At the PBEsol level, LiBa4Bi3O12 (Im-3m) shows a mean atomic volume of 15.2 Å³/atom.
At the HSE06 level, the (010) surface of LuPtAl (Pnma) (8.7 Å film) (remark: doubtful: it includes the strain energy of another functional's geometry) shows a surface energy σ of 1.66 J/m².
At the TM level, the (10-10) surface of HfZr2C3 (P-3m1) (11.4 Å film) (remark: doubtful: it includes the strain energy of another functional's geometry) shows a surface energy σ of 4.06 J/m².
At the r2SCAN level, MgCuAgTiS4 (I-4) shows a conduction-band effective mass of 1.01 m_e.